{"formula": "O6Sr2TiZr", "sg": "I4/m, tetragonal", "xc": "HSE06", "theoretical smallest direct gap [eV]": 4.157}
{"formula": "PbFCl-type zirconium oxysulfide", "xc": "PBEsol", "theoretical smallest direct gap [eV]": 0.709}